Computed values

With r2SCAN meta-GGA, we obtain for cuprite copper(I) oxide an E_hull of 27 meV atom⁻¹, an atomization energy per atom of 4.03 eV/atom and a theoretical density of 6.21 g/cc. Experimentally, Cu2O (Pn-3m) has a cohesive energy of 1094.4 kJ/mol (298 K) and a density of 6 g/cm³ (293 to 298 K). With r2SCAN meta-GGA, we obtain for Ti4N3 (Cmmm) a √⟨u²⟩ per Cartesian component for Ti at 298 K of 0.056 Å and a √⟨u²⟩ per Cartesian component for N at 298 K of 0.060 Å. With r2SCAN meta-GGA, we obtain for LaCoIn5 (P4/mmm) an axial thermal expansivity (1/a)(da/dT) at 300 K of 18.5 ×10⁻⁶ K⁻¹, a coefficient of linear thermal expansion (CLTE) parallel to b at 300 K of 18.5 ×10⁻⁶ K⁻¹ and a lattice thermal expansion coefficient (1/c)(dc/dT) at 300 K of 16.0 ×10⁻⁶ K⁻¹. With r2SCAN meta-GGA, we obtain for lutetium oxyorthosilicate (P2_1/c, monoclinic) a √⟨u²⟩ per Cartesian component for Lu at 0 K of 0.029 Å, a √⟨u²⟩ per Cartesian component for Si at 0 K of 0.039 Å and a √⟨u²⟩ per Cartesian component for O at 0 K of 0.054 Å. Calculations on Ag5AuF4 (Cm) with r2SCAN meta-GGA yield an Ag–F nearest-neighbor distance of 2.28 Å and an Au–F nearest-neighbor distance of 2.34 Å. Calculations on hole carriers in BeZn4S5 (I-4m2, tetragonal) with HSE06 + spin-orbit coupling yield a Seebeck coefficient S at T = 900 K and doping concentration 1e+18 cm⁻³ of 702 μV/K, a Seebeck coefficient S at T = 900 K and doping concentration 1e+19 cm⁻³ of 504 μV/K, a Seebeck coefficient S at T = 900 K and doping concentration 1e+20 cm⁻³ of 310 μV/K and a Seebeck coefficient S at T = 900 K and doping concentration 1e+21 cm⁻³ of 145 μV/K. With r²SCAN+U+rVV10, we obtain for Mn3In2Cl8 (C2/m) an average vibrational frequency of the manganese atoms of 148 cm⁻¹, an average vibrational frequency of the indium atoms of 53 cm⁻¹ and an average vibrational frequency of the chlorine atoms of 152 cm⁻¹. With r2SCAN meta-GGA, we obtain for AgB2O4 (I-42d, tetragonal) (remark: without LO-TO splitting) an ω_max(Γ) of 1136 cm⁻¹. With r²SCAN + spin-orbit coupling, we obtain for electrons in GaAlN2 (I-42d) a Seebeck coefficient S at T = 600 K and doping concentration 1e+18 cm⁻³ of -412 μV/K, a Seebeck coefficient S at T = 600 K and doping concentration 1e+19 cm⁻³ of -221 μV/K and a Seebeck coefficient S at T = 600 K and doping concentration 1e+20 cm⁻³ of -78 μV/K. With r2SCAN meta-GGA, we obtain for K3B6O10Cl (R3m) a B–O nearest-neighbor distance of 1.36 Å, a K–O nearest-neighbor distance of 2.77 Å and a K–Cl nearest-neighbor distance of 3.26 Å. Calculations on SnPb3Te4 (Pmn2_1, orthorhombic) with r²SCAN+rVV10 yield a Sn–Te nearest-neighbor distance of 2.96 Å and a Pb–Te nearest-neighbor distance of 3.01 Å. Calculations on VRhAs (Pnma) (at 600 K) with r2SCAN meta-GGA yield a κL of 3.8 W/(m K), a κL (isotopically pure) of 3.8 W/(m K), a lattice thermal conductivity κL for 100 nm grains of 2.9 W/(m K), a thermal diffusivity α (lattice only) of 1.4 mm²/s, an isochoric volumetric heat capacity of 2.77 MJ/(m³ K) and a heat-capacity-weighted anharmonic phonon linewidth as a percentage of frequency of 1.8.